DFT-r2SCAN predicts that an O atom (bonded to 2 In, 1 Ga and 1 Zn; 3.85 Å from the defect) at an O vacancy (charge +2; the missing O was bonded to 1 In, 1 Ga and 1 Zn; nearest metals In at 2.5 Å, Zn at 2.7 Å, Ga at 2.8 Å, Zn at 3.0 Å and In at 3.1 Å) in InGaZnO4 in a low-density amorphous state at 5.24 g/cm³ (remark: not checked against measurements; a learned potential made the glass; without the cell's charged background, about 0.2 eV higher per unit of positive charge; with the core hole its sign may differ) has an initial-state O 1s core-level shift (CLS) from the mean O binding energy in the defect-free film of 0.37 eV and an O 1s binding energy shift without final-state effects, relative to the same atom in the absence of the defect of 0.04 eV.
PBEsol on r2SCAN geometries gives Co migration by the vacancy mechanism in RuTi (Pm-3m) (on Ru's site, paired with a vacancy of Ru) a magnetic moment of Co in the lowest-energy state of 0.0 μB.
ωB97M-V//ωB97X-D3(BJ) predicts that gaseous SiF4 (name: silicon tetrafluoride) has a F(2p) character of the hole left by vertical ionisation of 100 % and an RMS radius of the vertically ionized orbital of 1.7 Å.
DFT-r2SCAN predicts that iridium (Fm-3m) (in tension along [221], other stresses relaxed) (remark: not checked against measurements; in r2SCAN an instability sets in before the peak) has a nominal tensile strain at the stress maximum of 10 %.
DFT-HSE06 predicts that V_{O}-V_{O} in hafnium(IV) oxide (Pca2_1) (in its lowest form at each charge) (remark: the pair may not be bound; an unsure charge correction; its two charges lie on unlike sites or axes; not checked against measurements) has a pressure derivative of the (+4/+2) level position above the valence-band maximum of -3 meV/GPa and a linear pressure coefficient of E_CBM − ε(+4/+2) of 11 meV/GPa.
DFT-r2SCAN predicts that an isolated Ga atom dissolved interstitially in a-C:H (H atomic fraction 36%) (charge 0, mean over cells) (remark: not checked against measurements; the glass is a bond-switching model; charge or spin leaves the guest in some cells; a lower path may be missing) has an effective migration barrier over 10 Å, measured from the lowest site of 2.48 eV.
r2SCAN+rVV10 predicts that the band of the wag of SiH2 bonded to Cl and Sn (one mode per cell) at the reacting site after the step SiH2Cl2(g) → SiH2Cl* + Cl* (at the two atoms of one dimer (bare Si and bare Sn)) on (2×1) Si(001) with H termination everywhere else (2.4 nm² cell) (remark: not checked against measurements; this method's intensities are noisy on Si and Ge, and weak ones by twofold or more; the product may have lower forms) has an absolute IR intensity A per cell (E-field perpendicular to the surface) of 130 km/mol.
B2GP-PLYP-D3(BJ)//ωB97X-D3(BJ) gives Br atom loss from gaseous AlHBr2 to form AlHBr (remark: not checked against measurements) a D_0 of 4.27 eV.
r2SCAN+rVV10 predicts that HI adsorbed on the clean Ru(0001) surface (coverage 0.99 per nm², intact) (remark: at best metastable, as a reacted form is lower in r2SCAN+rVV10) has a shortest bond from adsorbate I to surface Ru of 2.67 Å and a largest-magnitude change in I-H bond length on adsorption (signed) of 0.041 Å.
DFT (LDA) gives monoclinic (P21/c) ZrO2 with Mn on 3.12% of the cation sites and compensating vacancies on 1.56% of the O sites (stress-free, one quasi-random Zr31MnO63 cell) (remark: not checked against measurements) an energy relative to the polar orthorhombic Pca2_1 phase of -34.9 meV per formula unit.
ωB97M-V//ωB97X-D3(BJ) gives gaseous HfCl4(OH2) (name: aquatetrachlorohafnium) a Cl(3p) character of the hole left by vertical ionisation of 99 % and an RMS radius of the vertically ionized orbital of 2.2 Å.
scalar-relativistic PBE0 predicts that an isolated neutral K–Au atom pair (lowest electronic state found, relative to the separate atoms) (remark: not checked against measurements) has a V(r = 0.7 Å) of 677.3 eV, a V(r = 0.8 Å) of 402.3 eV, a V(r = 0.9 Å) of 245.7 eV, a V(r = 1 Å) of 154.8 eV, a V(r = 1.1 Å) of 99.73 eV and a V(r = 1.2 Å) of 65.01 eV.